A neutral phosphorus-site vacancy in Sr2CuP2O8 (C2/m, monoclinic) (vs. pure elements, 26 atoms/cell) was studied in SevenNet-0+D3(BJ) (machine-learned potential) (remark: not the ground state), where its formation energy equals 11.94 eV.

Within DFT-r2SCAN, a neutral copper-site vacancy in Cu6CrO8 (Fm-3m, cubic) (vs. pure elements, 30 atoms/cell) (remark: doubtful: it includes the strain energy of another functional's geometry) is found to have a formation energy of 1.85 eV.